Calculated properties

Crystal & Space group & System & Method & Remark & Formation energy [eV] \\
\hline
Pb3SnSSe3 & P1 & neutral Se-on-Sn antisite, 32-atom cell, from the pure elements & PBEsol & - & 2.03 \\
ZrRh8Sb2 & Immm & neutral H interstitial, 33-atom cell, from the pure elements & vdW-DF-cx & doubtful: it includes the strain energy of another functional's geometry & -0.51 \\
rhombohedral Be$_2$H$_4$BNO$_3$F$_2$ & R3 & neutral beryllium self-interstitial, pure-element reservoirs, 52-atom supercell & PET-OMAD-S+D3(BJ) (machine-learned potential) & doubtful: the cells may differ in a second way, such as a distortion that only some of them made, so their differences needn't come from the stated change & -0.67 \\
Al3PAsSb & C222 & neutral Sb vacancy (site 2 of 2), 72-atom cell, from the pure elements & PBEsol+D3 & doubtful: it includes the strain energy of another functional's geometry & 1.95 \\